Compound & Symmetry & Method & V/N [Å3/atom] \\
\hline
trigonal TiVF$_6$ & P312, no. 149 & hybrid DFT (HSE06) & 12.7 \\